Simulation summary

Crystal  Case  Method  Remark  Result
Al2O3 (amorphous) on WSe2 (monolayer)  model's 16 W atoms bonded to six Se in the monolayer WSe2 in a stack  PBEsol on HSE06+D3(BJ) geometries  atoms' shifts narrowly missed their lab check; one small model of the interface  mean initial-state W 4f binding-energy shift (relative to the mean line inside the monolayer WSe2) 0.00 eV; lowest initial-state W 4f binding-energy shift (relative to the mean line inside the monolayer WSe2) -0.02 eV; highest initial-state W 4f binding-energy shift (relative to the mean line inside the monolayer WSe2) 0.03 eV
a-SiO2 between two W(110) contacts (1.8 extra O/nm²)  model's 2 W atoms bonded to ten W in the electrode in a stack  PBEsol on r²SCAN geometries  atoms' shifts narrowly missed their lab check; one small model of the interface; the stack has a lower, rebuilt form  mean initial-state W 4f binding-energy shift (relative to the mean line inside the electrode) -0.18 eV; lowest initial-state W 4f binding-energy shift (relative to the mean line inside the electrode) -0.25 eV; highest initial-state W 4f binding-energy shift (relative to the mean line inside the electrode) -0.12 eV
monoclinic HfO2(010) between W(110) electrodes  model's 4 W atoms bonded to nine W and one O in the electrode in a stack  PBEsol on r²SCAN geometries  atoms' shifts narrowly missed their lab check; one small model of the interface  mean initial-state W 4f binding-energy shift (relative to the mean line inside the electrode) 0.11 eV; lowest initial-state W 4f binding-energy shift (relative to the mean line inside the electrode) -0.13 eV; highest initial-state W 4f binding-energy shift (relative to the mean line inside the electrode) 0.45 eV
orthorhombic Hf0.5Zr0.5O2 capacitor with W(001) electrodes  model's 9 W atoms bonded to eight W and one O in the electrode in a stack  PBEsol on r²SCAN geometries  atoms' shifts narrowly missed their lab check; one small model of the interface  mean initial-state W 4f binding-energy shift (relative to the mean line inside the electrode) 0.25 eV; lowest initial-state W 4f binding-energy shift (relative to the mean line inside the electrode) -0.09 eV; highest initial-state W 4f binding-energy shift (relative to the mean line inside the electrode) 0.46 eV
amorphous Al2O3 between W(110) electrodes with 6.2 more O per nm²  model's 48 W atoms bonded to 14 W in the electrode in a stack  PBEsol on r²SCAN geometries  atoms' shifts narrowly missed their lab check; one small model of the interface; the stack has a lower, rebuilt form  mean initial-state W 4f binding-energy shift (relative to the mean line inside the electrode) 0.00 eV; lowest initial-state W 4f binding-energy shift (relative to the mean line inside the electrode) -0.09 eV; highest initial-state W 4f binding-energy shift (relative to the mean line inside the electrode) 0.08 eV